LaNaO6Zr2 [P4/mmm, no. 123]
functional: LAK
mean electron mass: 0.65 m_e

Sr2ZrHfO6 [P4/mmm], at 4 GPa
functional: DFT (r2SCAN)
mean electron mass: 0.50 m_e

Al2GaP3 [Imm2]
functional: DFT-PBEsol
remark: doubtful
mean electron mass: 0.33 m_e

C8GeSi7 [P3m1, no. 156]
functional: DFT-PBEsol
mean electron mass: 0.35 m_e

Al3Ga2InN6 [Cm, no. 8], under 4 GPa
functional: DFT (r2SCAN)
mean electron mass: 0.24 m_e

LaScTa2O8 [C2], on the lattice of LaYTa2O8
functional: DFT-PBE
mean electron mass: 1.47 m_e

GaIn3P4 [Cm, no. 8], +0.75% biaxial strain parallel to (001)
functional: DFT (LDA)
remark: doubtful: the gap is so narrow that the bands may be inverted
mean electron mass: 0.03 m_e

AlGaN4Sc2 [P-1, no. 2], ordering with P-1 symmetry, 80% of pairs unlike
functional: r²SCAN+rVV10
mean electron mass: 0.43 m_e

AlBN2 [Pmc21]
functional: DFT-PBEsol
mean electron mass: 0.69 m_e

magnesium metagermanate (MgGeO3) [P4mm, no. 99]
functional: PBE+D3(BJ)
mean electron mass: 0.24 m_e

CuNaO8Re2 [I-4, no. 82]
functional: DFT-PBEsol
remark: doubtful
mean electron mass: 3.84 m_e

AlO8ScTa2 [I-4, no. 82]
functional: DFT-PBE
remark: doubtful
mean electron mass: 1.42 m_e

spinel lithium zinc niobate, +1.6% strain applied along the [001] axis
functional: GLLB-SC
mean electron mass: 0.89 m_e

AgNa3S2 [Ibam, no. 72]
functional: DFT-PBE
mean electron mass: 0.40 m_e

Al3GaO6 [R3, no. 146]
functional: MS2
mean electron mass: 0.37 m_e

titanium orthosilicate (TiSiO4) [C2, no. 5]
functional: DFT-PBEsol
remark: doubtful
mean electron mass: 1.97 m_e

Zn5SSe2Te2 [Imm2], -0.8% uniaxial strain along [100]
functional: DFT (LDA)
mean electron mass: 0.08 m_e

LaO6ScY2 [R3, no. 146]
functional: DFT (r2SCAN)
mean electron mass: 0.95 m_e

LaOS [Cmce, no. 64]
functional: PBEsol+D3(BJ)
mean electron mass: 0.63 m_e

Ag4Cl3F [P4/mmm, no. 123], ε_biax = +1% in the (110) plane, all other strains zero
functional: GFN1-xTB (tight binding)
mean electron mass: 0.94 m_e

thortveitite-type Mg2As2O7 [C2/m]
functional: DFT (r2SCAN)
mean electron mass: 0.42 m_e

HfO8Zr3 [Amm2, no. 38]
functional: DFT-PBE
mean electron mass: 0.86 m_e

SnSi5C6 [Pm]
functional: DFT-PBE
mean electron mass: 0.30 m_e

Mg5Se6Zn [Cmmm, no. 65]
functional: PBEsol+D3
remark: doubtful
mean electron mass: 0.21 m_e